compound & space group & case & theory & remark & result \\
\hline
Sr2CuO4 & I4/mmm & - & DFT (PBE) & doubtful: it includes the strain energy of another functional's geometry & E$_{form}$ -1.75 eV/atom \\
cubic Laves phase HfZn$_2$ & - & Cu-for-Zn substitution (Cu$_\text{Zn}$), dopant: Cu, 25% & SCAN & - & density of states within about 0.4 eV of the Fermi energy 0.938 states/eV per atom \\